At the HSE level, the Y-Y pair (Y_Zr–Y_Zr) in hafnium zirconate [Pc, monoclinic] (polar orthorhombic phase, Hf and Zr in alternate (001) planes, charge -1, spin 1/2, about C1 symmetry, nucleus: O with 2 Hf at 2.09 to 2.12 Å and 1 Zr at 2.22 Å, 2.71 Å from the atom with the most spin) (remark: this charge is never the stable one) shows an isotropic hyperfine parameter a for ¹⁷O of -8.47 MHz, a ¹⁷O dipolar hyperfine coupling T (A∥ = a_iso + 2T) of -9.01 MHz, a ¹⁷O quadrupole coupling constant of 0.88 MHz, a η of 0.64, a site spin magnetisation (Voronoi-cell integration) of 0.051 electrons and a PAW-sphere s spin population of the atom of 0.001 electrons.

At the r2SCAN on HSE06 geometries level, Ti-site Pt (Pt_Ti) in rutile titanium(IV) oxide (charge +1, spin 1/2, about C1 symmetry, nucleus: O with 3 Ti at 1.93 to 1.99 Å, 2.76 Å from the atom with the most spin, mean of 2 alike) (remark: in a test radical the isotropic part was over 25% off the all-electron value) shows an isotropic hyperfine parameter a for ¹⁷O of -3.70 MHz and a ¹⁷O dipolar hyperfine coupling T (A∥ = a_iso + 2T) of -3.21 MHz.

According to r2SCAN on HSE06 geometries, Rh on Ga's site in β-Ga2O3 [C2/m] (charge +2, spin 1, on the Ga site with 6 O at a mean 2.00 Å, about Cs symmetry, nucleus: O with 3 Ga at 1.92 to 2.10 Å and 1 Rh at 2.01 Å, 2.01 Å from the atom with the most spin, mean of 2 alike) (remark: in a test radical the isotropic part was over 25% off the all-electron value) has an isotropic hyperfine parameter a for ¹⁷O of -0.84 MHz and a ¹⁷O dipolar hyperfine coupling T (A∥ = a_iso + 2T) of -2.87 MHz.

According to r2SCAN on HSE06 geometries, Fe on Ge's site in rutile GeO2 [P42/mnm] (charge -1, spin 5/2, about D2h symmetry, nucleus: O with 3 Ge at 1.87 to 1.89 Å, 4.37 Å from the atom with the most spin, mean of 2 alike) (remark: in a test radical the isotropic part was over 25% off the all-electron value) has an isotropic hyperfine parameter a for ¹⁷O of -2.11 MHz and a ¹⁷O dipolar hyperfine coupling T (A∥ = a_iso + 2T) of -0.29 MHz.

At the PBEsol on HSE06 geometries level, the Ca-C pair (Ca_Hf–C_O) in baddeleyite-type hafnium(IV) oxide (charge 0, spin 1, on the O site with 3 Hf at a mean 2.08 Å, about C1 symmetry, nucleus: O with 1 C at 1.33 Å, 2 Hf at 2.11 to 2.80 Å and 1 Ca at 2.25 Å, 1.33 Å from the atom with the most spin) shows an isotropic hyperfine parameter a for ¹⁷O of -3.71 MHz, a ¹⁷O dipolar hyperfine coupling T (A∥ = a_iso + 2T) of 11.3 MHz, a ¹⁷O quadrupole coupling constant of -5.59 MHz and a site spin magnetisation (Voronoi-cell integration) of 0.280 electrons.

At the DD-PBE0 on HSE06 geometries level, the Sn-N pair (Sn_In–N_O) in c-diindium trioxide (charge +1, spin 1/2, on the In site with 6 O at a mean 2.18 Å, about C1 symmetry, nucleus: O with 1 Sn at 2.11 Å and 3 In at 2.21 to 2.29 Å, 2.82 Å from the atom with the most spin) shows an isotropic hyperfine parameter a for ¹⁷O of -8.71 MHz, a ¹⁷O dipolar hyperfine coupling T (A∥ = a_iso + 2T) of -7.58 MHz, a ¹⁷O quadrupole coupling constant of 2.72 MHz and a site spin magnetisation (Voronoi-cell integration) of 0.040 electrons.

According to r2SCAN on HSE06 geometries, the P-Hf pair (P_Si–Hf_Si) in quartz (silicon(IV) oxide) [P3221, trigonal] (charge 0, spin 1/2, about C1 symmetry, nucleus: O with 1 P at 1.60 Å and 1 Si at 1.64 Å, 1.6 Å from the atom with the most spin) (remark: this charge is never the stable one; in a test radical the isotropic part was over 25% off the all-electron value) has an isotropic hyperfine parameter a for ¹⁷O of -46.7 MHz and a ¹⁷O dipolar hyperfine coupling T (A∥ = a_iso + 2T) of -5.51 MHz.

According to PBEsol on HSE06 geometries, Cl on O's site next to Si on Al's site in α-Al2O3 [R-3c] (charge +1, spin 1/2, about C1 symmetry, nucleus: O with 3 Al at 1.80 to 1.94 Å, 2.42 Å from the atom with the most spin) (remark: this charge is never the stable one) has an isotropic hyperfine parameter a for ¹⁷O of -66.2 MHz, a ¹⁷O dipolar hyperfine coupling T (A∥ = a_iso + 2T) of -10.6 MHz, a ¹⁷O quadrupole coupling constant of 2.05 MHz and a site spin magnetisation (Voronoi-cell integration) of 0.082 electrons.

According to DD-PBE0 on HSE06 geometries, the S-Cu pair (S_O–Cu_Zn) in zincite (zinc monoxide) (charge +2, spin 1/2, about C1 symmetry, nucleus: O with 4 Zn at 1.97 to 2.00 Å, 2.87 Å from the atom with the most spin) has an isotropic hyperfine parameter a for ¹⁷O of -2.00 MHz, a ¹⁷O dipolar hyperfine coupling T (A∥ = a_iso + 2T) of -1.58 MHz, a ¹⁷O quadrupole coupling constant of -0.65 MHz and a site spin magnetisation (Voronoi-cell integration) of 0.007 electrons.

According to DD-PBE0 on HSE06 geometries, the vacancy-B pair (Vac_O–B_Si) in hafnium(IV) silicate [I41/amd, tetragonal] (charge +2, spin 1/2, about Cs symmetry, nucleus: O with 1 B at 1.34 Å and 2 Hf at 2.19 to 2.31 Å, 2.39 Å from the atom with the most spin, mean of 2 alike) has an isotropic hyperfine parameter a for ¹⁷O of -4.80 MHz, a ¹⁷O dipolar hyperfine coupling T (A∥ = a_iso + 2T) of -11.2 MHz, a ¹⁷O quadrupole coupling constant of -3.29 MHz and a site spin magnetisation (Voronoi-cell integration) of 0.061 electrons.

At the HSE level, the vacancy-Ti pair (Vac_Mg–Ti_Mg) in rock-salt magnesium monoxide (charge +2, spin 1, about C2v symmetry, nucleus: O with 6 Mg at 2.08 to 2.14 Å, 2.95 Å from the atom with the most spin, mean of 4 alike) (remark: HSE06, which gave the structure, may spread the hole too far) shows an isotropic hyperfine parameter a for ¹⁷O of -1.04 MHz, a ¹⁷O dipolar hyperfine coupling T (A∥ = a_iso + 2T) of -2.56 MHz, a ¹⁷O quadrupole coupling constant of -0.72 MHz, a η of 0.51, a site spin magnetisation (Voronoi-cell integration) of 0.028 electrons and a PAW-sphere s spin population of the atom of 0.001 electrons.

According to r2SCAN on HSE06 geometries, the Sc-Nb pair (Sc_Zr–Nb_Zr) in m-zirconium(IV) oxide (charge -1, spin 1/2, about C1 symmetry, nucleus: O with 3 Zr at 2.16 to 2.27 Å and 1 Nb at 2.17 Å, 2.17 Å from the atom with the most spin) (remark: in a test radical the isotropic part was over 25% off the all-electron value) has an isotropic hyperfine parameter a for ¹⁷O of -1.75 MHz and a ¹⁷O dipolar hyperfine coupling T (A∥ = a_iso + 2T) of -3.78 MHz.

At the PBEsol on HSE06 geometries level, Pd on Ti's site in tetragonal SrTiO3 [I4/mcm] (charge -1, spin 1/2, about C1 symmetry, nucleus: O with 1 Ti at 1.89 Å, 1 Pd at 2.00 Å and 4 Sr at 2.63 to 2.89 Å, 2.0 Å from the atom with the most spin) (remark: some of the distortion may be the host's own) shows an isotropic hyperfine parameter a for ¹⁷O of -15.8 MHz, a ¹⁷O dipolar hyperfine coupling T (A∥ = a_iso + 2T) of -3.27 MHz, a ¹⁷O quadrupole coupling constant of -5.04 MHz and a site spin magnetisation (Voronoi-cell integration) of 0.018 electrons.